DFT results

an S vacancy with added H near the interface of h-BN on monolayer MoS2, 1.5 Å into the monolayer MoS2 from interface 1; HSE06+D3(BJ) (remark: one site in one model; this method missed its lab check); one third of the trace of the 95Mo hyperfine tensor A, atom with the most spin, charge state 0 47.1 MHz
Mo_Al near the a-Al2O3/monolayer MoS2 interface, 2.3 Å into the amorphous Al2O3 from interface 1, at a site bonded to 4 O; HSE06+D3(BJ) (remark: one site in one model; this method missed its lab check); one third of the trace of the 95Mo hyperfine tensor A, atom with the most spin, charge state +1 97.9 MHz